First-principles data

La-Co-Sn compound LaCoSn3 in I4mm, tetragonal by r2SCAN meta-GGA (remark: metallic, and in good metals electrons carry most of the heat) -> bulk modulus divided by modulus of rigidity 2.21, speed of longitudinal sound waves 4.04 km s⁻¹, speed of sound (transverse waves) 2.15 km s⁻¹, Debye sound velocity vD 2.40 km s⁻¹, TD 248 K, theoretical minimum κL 0.56 W/(m K)
chromium titanium nitride (CrTi5N6) in C2/m, monoclinic by r2SCAN meta-GGA -> mean atoms-in-molecules (AIM) basin volume for Cr 7.8 Å³, mean atoms-in-molecules (AIM) basin volume for Ti 7.7 Å³, mean atoms-in-molecules (AIM) basin volume for N 11.1 Å³
ScSeI in Pmmn, orthorhombic by r2SCAN+rVV10 -> electron band mass 1.60 mₑ
HAs2PO6 in P21/c, monoclinic by r2SCAN+rVV10 -> mh at 4° to [001] 1.2 mₑ, b-axis hole mass mh,b 2.0 mₑ, hole effective mass at 4° from the normal to the bc plane 3.9 mₑ
Cs3MnBr5 in I4/mcm by r2SCAN+SOC -> MAE density -0.019 MJ/m³, MAE -0.042 meV per magnetic atom, spin magnetization μ₀M 0.17 T
Ta-Pd-Pt compound TaPd2Pt4 in C2/m, monoclinic by r2SCAN meta-GGA -> Fermi-level DOS projected onto Ta 5d orbitals (per eV per Ta atom) 0.65, Fermi-level DOS projected onto Pd 4d orbitals (per eV per Pd atom) 0.41, Fermi-level DOS projected onto Pt 5d orbitals (per eV per Pt atom) 0.68
Sc2MoRh9 in P4/mmm by r2SCAN meta-GGA -> real permittivity ε′ at 633 nm -14, imaginary part of the dielectric function at 633 nm 38
strontium cobalt oxide (Sr3Co2O7) in I4/mmm, tetragonal by r2SCAN+U -> average volume per atom 12.4 A^3/atom